{"compound": "Si_Ga with added H near the a-Al2O3/a-InGa3Zn2O8 interface", "system": "2.0 Å into the amorphous InGa3Zn2O8 from interface 1", "method": "HSE", "remark": "one site in one model; the passivant doesn't stay bonded at the defect; its depth differs with its charge; not checked against measurements", "binding energy (positive if bound) relative to interstitial H 5.5 Å into the amorphous InGa3Zn2O8 (Fermi level at the VBM of amorphous InGa3Zn2O8) [eV]": -0.25, "binding energy (positive if bound) relative to interstitial H 5.5 Å into the amorphous InGa3Zn2O8 (Fermi level at mid-gap of amorphous InGa3Zn2O8) [eV]": -0.25, "binding energy (positive if bound) relative to interstitial H 5.5 Å into the amorphous InGa3Zn2O8 (Fermi level at the CBM of amorphous InGa3Zn2O8) [eV]": -0.25}